Calculated properties

Calculations on the band of the bend of GeH bonded to Ge and two Si (2 modes per cell) at the reacting site after the step SiH2Cl2(g) → SiHCl2* + H* (at the two atoms of one dimer (bare Ge and bare Ge)) on bare Si(001) slab with the (2×1) reconstruction (in-plane cell area of 2.4 nm²) with r2SCAN+rVV10 (remark: the product may have lower forms) yield a harmonic wavenumber of the band's lowest mode of 551 cm-1 and a harmonic wavenumber of the band's highest mode of 570 cm-1.
With scalar-relativistic r2SCAN, we obtain for a neutral B atom interacting with a neutral P atom in vacuum (lowest-lying state found, unrestricted orbitals) an expectation value of S² (0.7 Å apart) of 0.00, an expectation value of S² (0.8 Å apart) of 0.00, an expectation value of S² (0.9 Å apart) of 0.00, an expectation value of S² (1 Å apart) of 0.00, an expectation value of S² (1.1 Å apart) of 0.00 and an expectation value of S² (1.2 Å apart) of 0.00.
Calculations on a carbon dopant on an oxygen site in baddeleyite-type HfO<sub>2</sub> (O site with Hf coordination number 4 and average bond distance 2.20 Å, supercell moment 1 μB for charge -1, 0 μB for charge -2) with r2SCAN (remark: one charge is never the lowest (negative U); the host also self-traps holes; such values missed their lab check) yield an emission width at 0 K (hole capture at charge -2) of 0.48 eV.
With ωB97M-V//PBE0-D3(BJ), we obtain for the gas-phase reaction WEt6 + NH3 → WEt5(NH2) + C2H6 (remark: not checked against measurements) a reaction enthalpy at 298 K of -108.4 kJ/mol, a Gibbs energy of reaction at 298 K and 1 bar of -106 kJ/mol, a Gibbs energy of reaction at 500 K and 1 bar of -105 kJ/mol and a Gibbs energy of reaction at 700 K and 1 bar of -105 kJ/mol.
With r2SCAN on r2SCAN+rVV10 geometries, we obtain for a surface O atom (bonded to H, and to C of the adsorbate; accepting an H bond from O, donating an H bond to O; 0.8 Å above the adsorbate-free surface's top heavy atom) beside reacted C2F4 (turned into C2HF4O (with OH from the slab, on Si)) on α-cristobalite SiO<sub>2</sub>(101) with 4.9 Q³ silanols/nm² (adsorbed at an areal density of 0.61/nm²) (remark: other products may be lower) a Bader charge of O (ground state) of -1.26 e and a Bader charge of O (with the core hole, counting its charge) of -0.73 e.
With r2SCAN, we obtain for bulk InP (F-43m) in which 3.7% of the indium sites are occupied by tin (impurity density 7.3×10²⁰ cm⁻³) (non-SOC calculation, ordered array of charge-neutral dopants, undoped r2SCAN+rVV10 cell parameters) (remark: the same calculation in HSE06 missed its lab check; the sampled k-points may miss some valleys) an optical effective mass of the electrons of 0.279 m_e and a unscreened plasma energy of 1.90 eV.
Calculations on Ga migration by the interstitial mechanism in HfZrO4 (Pc) (an ordered alloy, path: the lowest for long-range travel along one line, charge +3) with r2SCAN (remark: a rival form or path lies close; not checked against measurements) yield a migration barrier at a hydrostatic volume change of -1.5% of 2.048 eV, a migration barrier at a hydrostatic volume change of +1.5% of 2.150 eV, a migration barrier at -2% biaxial strain in the (001) plane of 1.975 eV, a migration barrier at +2% biaxial strain in the (001) plane of 2.271 eV, a migration barrier at -1% strain under uniaxial stress along [100] of 2.083 eV and a migration barrier at +1% strain under uniaxial stress along [100] of 2.129 eV.
With r2SCAN, we obtain for an O atom (bonded to 4 In; 2.67 Å from the defect) at an O vacancy (charge +2; the missing O was bonded to 1 In and 3 Zn; nearest metals Zn at 2.2 Å, Zn at 2.6 Å, In at 2.7 Å, Zn at 2.7 Å and Zn at 3.3 Å) in amorphous 3:1:1 indium-gallium-zinc oxide (remark: such values missed their lab check; a learned potential made the glass) a quadrupole coupling C_Q of ¹⁷O of 3.91 MHz and a field-gradient asymmetry η of 0.43.
Calculations on a surface Al atom (bonded to 3 O, and to N of the adsorbate; 0.4 Å above the adsorbate-free surface's top heavy atom) beside reacted SiH3(NiPr2) (split into C6H16NSi (on Al and O) and H (on Al)) on bare α-Al2O3(0001) (coverage 0.73 per nm²) with r2SCAN+rVV10 (remark: other products may be lower) yield a shortest bond length Al-O of 1.69 Å, a longest bond length Al-O of 1.85 Å and a bond length Al-N (to the adsorbate) of 1.99 Å.
Calculations on a surface O atom (bonded to 2 H; accepting an H bond from O, donating 2 H bonds to O; 2.1 Å above the adsorbate-free surface's top heavy atom) beside reacted OH (split into O (on Ti) and H2O (with OH from the slab, with no bond to the surface)) on O-terminated TiN(111) (1 ML of O on the sites of the next N layer, with H on one third of the O atoms) (adsorbed at an areal density of 1.08/nm²) with RPBE ΔSCF on r2SCAN+rVV10 geometries (remark: its lab check passed, but had no case like this; an idealized termination; other products may be lower) yield a core-level O 1s binding energy (from the Fermi level, calibrated to one measured line) of 533.58 eV.
With harmonic transition-state theory on RPBE//rev-vdW-DF2, we obtain for the CH<sub>3</sub>CHO + O → CH<sub>2</sub>CHO + OH reaction with all species adsorbed on Ru(0001) a log10 of the forward rate constant in s⁻¹ (200 °C, per site at unit coverages) of 2.6, a log10 of the forward rate constant in s⁻¹ (300 °C, per site at unit coverages) of 4.5, a log10 of the forward rate constant in s⁻¹ (400 °C, per site at unit coverages) of 5.8 and a log10 of the backward rate constant in s⁻¹ (300 °C, per site at unit coverages) of 7.4.
With r2SCAN on r2SCAN+rVV10 geometries, we obtain for a surface O atom (bonded to Ga and In, and to Ga of the adsorbate; 0.1 Å below the adsorbate-free surface's top heavy atom) beside intact adsorbed GaMe3 on bare amorphous InGaZnO4 (coverage 0.86 per nm²) (remark: one small patch, and a learned potential made the glass; at best metastable, as a reacted form is lower) a Bader charge of O (ground state) of -1.26 e and a Bader charge of O (with the core hole, counting its charge) of -0.77 e.
Calculations on B(OiPr)3 adsorbed on bare Cu(111) (adsorbed without dissociation, 0.67/nm²) with r2SCAN+rVV10 yield a net Bader charge on the adsorbate of -0.09 e and a work function change on adsorption of -0.72 eV.
With r2SCAN, we obtain for the Σ77 (8-23)[11-2] symmetric tilt grain boundary in CsCl-type IrAl (remark: not checked against measurements) a grain boundary energy of 1.596 J/m² and an excess volume per area of 0.54 Å.
With r2SCAN+rVV10, we obtain for the reaction [C5H13O2Si]* + Ru(EtCp)2 → EtCp* + [C5H13O2Si]Ru(EtCp)* (Ru(EtCp)2 = bis(ethylcyclopentadienyl)ruthenium) at a full inhibitor layer of trimethoxy(propyl)silane (bound by Si(nPr)(OMe)3 → SiC5H13O2* + CH2O* + ½ H2; 2.0 per nm²) on Mo(110) (clean surface) (A = 1.54 nm² per cell) (remark: not checked against measurements; from a constrained structure, not a true saddle) a transition-state energy (relative to the separated reactants) of 3.30 eV and an activation barrier (from the adsorbed state) of 4.08 eV.
Calculations on gaseous Sb(CF3)2 (name: bis(trifluoromethyl)antimony) with PBE0-D3(BJ)//ωB97X-D3(BJ) (remark: not checked against measurements) yield a vertical ionization energy of 9.40 eV, an adiabatic ionization energy (the cation is rearranged) of 8.68 eV, a vertical electron affinity of 2.20 eV, an adiabatic electron affinity of 2.34 eV and an anion vertical detachment energy of 2.51 eV.